Computed values

Ag$_2$CdSiS$_3$Te (Cm), biaxial ε$_∥$ = +1.6%, (001) plane
functional: WC
computed smallest direct gap: 0.569 eV

Sc$_2$Se$_3$ (Fddd), biaxial ε$_∥$ = -2%, (001) plane
functional: HSE06
computed smallest direct gap: 1.277 eV
energy relative to the unstrained cell: 6.753 meV/atom
mean in-plane stress, positive in tension: -2.378 GPa
measured: unstrained Sc2Se3 (Fddd): band gap 2.13 eV

CoPSe (P21/c), at 6 GPa
functional: HSEsol
computed smallest direct gap: 1.521 eV

ordered Mg$_{0.2}$Cd$_{0.4}$Hg$_{0.4}$Te (I-4m2), +2% strain along [001], no Poisson relaxation
functional: HSE06
computed smallest direct gap: 0.922 eV
energy relative to the unstrained cell: 2.098 meV/atom
uniaxial stress, positive in tension: 1.001 GPa